We ran RPBE on r2SCAN geometries on vacancy-assisted Sc migration in CoSi<sub>2</sub> (Fm-3m) (initial Sc substitution on the Co sublattice with an Co vacancy, most stable pair places Sc on a Si site, chemical-potential bounds set by the pure elements or zero vacancy formation energy, no other compounds considered) (remark: the same calculation in r2SCAN missed its lab check; diffusion in real samples may be far faster) and found that its Co-rich activation energy for diffusion via equilibrium vacancies is 2.66 eV and its Si-rich activation energy for diffusion via equilibrium vacancies is 1.42 eV.
We ran PBEsol ΔSCF on HSE06+D3(BJ) geometries on an O atom (bonded to 3 Hf at 2.02 to 2.13 Å; 1.8 Å from the defect's centre; 3.3 Å into the amorphous HfO2 from the interface) at an O vacancy (charge +2; 4.2 Å into the amorphous HfO2 from the interface) in a stack of amorphous HfO<sub>2</sub> on single-layer WS<sub>2</sub> (remark: atoms' shifts narrowly missed their lab check; one small model of the interface) and found that its XPS binding-energy shift of O 1s from the same atom's defect-free value is 1.03 eV, its initial-state term of ΔE<sub>B</sub>(O 1s) relative to the same atom in the defect-free model is 1.03 eV and its final-state term of ΔE<sub>B</sub>(O 1s) relative to the same atom in the defect-free model is 0.00 eV.
When a defect pair of substitutional B and substitutional Sn in C (Fd-3m) (charge 0, spin 1/2, about C3v symmetry, nucleus: C with 1 B at 1.54 Å, 3 C at 1.54 to 1.55 Å and 1 Sn at 2.56 Å, 1.54 Å from the atom with the most spin, mean of 3 alike) is calculated with r2SCAN on HSE06 geometries, the net unpaired spin inside the atomic Voronoi polyhedron is 0.026 electrons.
When Si on C's site near the interface of nitrided SiO2 on 4H-SiC(11-20) (5.3 Å into the 4H-SiC from interface 2, at a site bonded to 4 Si) is calculated with HSE06 (remark: one site in one model), the net magnetic moment (spin only) in charge state 0 is 0.00 Bohr magnetons, the length of the shortest bond formed by the Si atom, with Si, in the 0 charge state is 2.151 Å and the IAO charge of the Si atom, charge state 0 is -0.26 e.
We ran r²SCAN on vacancy-assisted Pd migration in OsAl (Pm-3m) (replacing aluminum, with an aluminum-site vacancy as its partner) (remark: not checked against measurements; a lower, disordered structure isn't counted; in the lowest pair an atom of Os has filled the Al vacancy and left its own site empty) and found that its solute–vacancy binding energy (positive = attractive) is 0.45 eV.
When LiRh<sub>3</sub> (Imm2) is calculated with LAK (remark: not checked against measurements), the ballistic conductance per unit area across the (111) plane is 1.32 ×10¹⁵ S/m² and the direction-averaged specific Sharvin conductance is 1.16 ×10¹⁵ S/m².
We ran r2SCAN+rVV10 on the reaction Fe* + 2 HCl(g) + CO(g) → FeCl2(CO)(g) + H2(g) at the added Fe atom (originally bonded to 4 Fe) on adatom-bearing Fe(110) (cell area 1.44 nm²) (remark: not checked against measurements) and found that its overall ΔE per removed atom is -0.95 eV.
When a defect pair of a Si substitutional on Y and an interstitial H atom in cubic Y<sub>2</sub>O<sub>3</sub> (charge 0, C3 symmetry, local vibrational mode: the 3rd highest of 4, 2-fold degenerate) is calculated with HSE06 at r2SCAN's lattice (remark: its lab check passed, but had no case like this; the structure may be metastable in r2SCAN), the mode frequency (harmonic) is 803 cm^-1.